{"formula": "TaNbCo4", "sg": "P-6m2", "xc": "DFT (PBEsol)", "total magnetic moment per atom [μ_B/atom]": 0.17}